Calculated properties

[HSE06] distorted perovskite HfSrS3, wavelength: 248: refractive index n at 248 nm from the HSE06 band structure = 2.04, birefringence at 248 nm from the HSE06 band structure = 0.055